DFT results

| crystal | symmetry | system | functional | average displacement of first-nearest-neighbor atoms away from the defect site [Å] | maximum atomic displacement in the host lattice [Å] |
|---|---|---|---|---|---|
| gallium(III) arsenide (GaAs) | P-3m1, #164 | neutral V_Ga defect, 36-atom supercell | PBE | 0.012 | 0.278 |